Computed values

K2PbSnBr2Cl4 in P21/c
functional: r²SCAN+rVV10
net magnetic moment μ: 0.0 Bohr magnetons per atom

NiCu12Ga3 in Im-3m
functional: r²SCAN-L
net magnetic moment μ: 0.0 Bohr magnetons per atom

Sr₄Ag₆MgHg(AsO₄)₆ in P1̄
functional: r²SCANh
net magnetic moment μ: 0.0 Bohr magnetons per atom

Fe₂O(NO₃)₄ in Fdd2
functional: r²SCAN+U+rVV10
net magnetic moment μ: 0.0 Bohr magnetons per atom

lanthanum dysprosium oxide (LaDyO₃) in Pnma
functional: DFT (PBEsol)
remark: 4f moments left out
net magnetic moment μ: 0.0 Bohr magnetons per atom

Sc2CoGa in P4/mmm
functional: r2SCAN meta-GGA
net magnetic moment μ: 0.0 Bohr magnetons per atom

Sr₇In in Cmcm
functional: r2SCAN meta-GGA
net magnetic moment μ: 0.2 Bohr magnetons per atom

Ti4Sn14IrSbO40 in P-1
functional: r²SCANh
net magnetic moment μ: 0.0 Bohr magnetons per atom

NaNbSe₂ in P6₃/mmc
functional: r²SCAN+rVV10
net magnetic moment μ: 0.0 Bohr magnetons per atom

V₁₀Re₃Fe₃Sb₂ in Pmm2
functional: r2SCAN meta-GGA
net magnetic moment μ: 0.2 Bohr magnetons per atom

PtTiCl6 in Fdd2
functional: r²SCAN+U
net magnetic moment μ: 0.0 Bohr magnetons per atom

Mo₂NiPt in Pmma
functional: r2SCAN meta-GGA
net magnetic moment μ: 0.0 Bohr magnetons per atom

MnCoSb₂ in P3̄m1
functional: r2SCAN meta-GGA
net magnetic moment μ: 1.1 Bohr magnetons per atom

NiB₂ in Pmmn
functional: DFT-LDA
net magnetic moment μ: 0.0 Bohr magnetons per atom

NaY₂Rh₂O₇ in Cmc2₁
functional: r²SCAN+rVV10
net magnetic moment μ: 0.0 Bohr magnetons per atom

Nb3Ir2B4 in Immm
functional: r2SCAN meta-GGA
net magnetic moment μ: 0.0 Bohr magnetons per atom

cubic spinel CuIn₅S₈
functional: r²SCAN+rVV10
net magnetic moment μ: 0.0 Bohr magnetons per atom

Ta₁₁CrGe₂₄ in C222
functional: DFT (PBEsol)
net magnetic moment μ: 0.0 Bohr magnetons per atom

K4Ta2Se9 in P2/c
functional: r2SCAN meta-GGA
net magnetic moment μ: 0.0 Bohr magnetons per atom

TlNb₃O₈ in Pmmn
functional: r2SCAN meta-GGA
net magnetic moment μ: 0.0 Bohr magnetons per atom

Ba₃(O₂)₇ in C2/m
functional: r²SCAN+rVV10
net magnetic moment μ: 0.0 Bohr magnetons per atom

K6Li5TlBa5Zn6GeF36 in Cm
functional: r2SCAN meta-GGA
net magnetic moment μ: 0.0 Bohr magnetons per atom

BaY₃Si₄ in Pmmn
functional: r2SCAN meta-GGA
net magnetic moment μ: 0.0 Bohr magnetons per atom

diarsenic triselenide (As₂Se₃) in C2/m
functional: r²SCAN+D4
net magnetic moment μ: 0.0 Bohr magnetons per atom